{"formula": "a vacancy of Se in free-standing monolayer WSe2 (2H) under 2% biaxial compression", "xc": "r2SCAN+rVV10", "remark": "not checked against measurements", "neutral defect formation energy relative to bulk Se [eV]": 2.45, "E_form of the neutral defect, W-rich [eV]": 1.66, "E_form of the neutral defect, Se-rich [eV]": 2.45}
{"formula": "Cr interstitial inside the layer of free-standing monolayer 2H-WS2", "xc": "r2SCAN+rVV10", "remark": "the same atoms are lower as another defect; not checked against measurements", "formation enthalpy of the neutral defect with respect to bcc Cr [eV]": 4.84}
{"formula": "Ag_Mo defect in a free-standing 2H-MoS2 monolayer", "xc": "HSE", "remark": "not checked against measurements", "neutral defect formation energy E_f with respect to fcc silver and bcc molybdenum [eV]": 7.56}
{"formula": "Ti_Mo–H_ad complex in free-standing monolayer 2H-MoTe2", "xc": "r2SCAN+rVV10", "remark": "the same atoms are lower as another defect; not checked against measurements", "formation energy when neutral (from hcp Ti, H2 gas and bcc Mo) [eV]": -0.14}